Simulation summary

Within HSE06 on r²SCAN+rVV10 geometries, anatase TiO2 with 1 Zn for Ti and 2 interstitial H in 8 formula units (lowest arrangement found, stress-free, space group P1) (remark: not checked against measurements) is found to have a calculated band gap of 3.57 eV.

Within HSE06 on r²SCAN+rVV10 geometries, AlN with 16.7% cation-site B doping in the layered-hexagonal (h-BN-type) phase, layers held planar (wz (0001) in-plane lattice, ε∥ = -3%, 1 SQS, Al40B8N48) (remark: this method missed its lab check) is found to have a calculated band gap (counting any defect levels) of 4.26 eV.

Within DD-PBE0 on r²SCAN+rVV10 geometries, BaZrO3 perovskite ((001) film at +2% biaxial strain, space group Fmmm) (remark: not checked against measurements) is found to have a calculated band gap of 4.90 eV.

halite-type Al0.67Sc0.33N with lanthanum replacing 4.17% of the host cations (fully relaxed, single Al30Sc16La2N48 SQS) was studied in HSE06 on r²SCAN+rVV10 geometries (remark: this method missed its lab check), where its calculated band gap (counting any defect levels) equals 2.19 eV.